Simulation summary

ordered Ba0.5Ca0.5NiSi [P4mm] by DFT-PBEsol (remark: without LO-TO splitting) -> ω_max(Γ) 355 cm⁻¹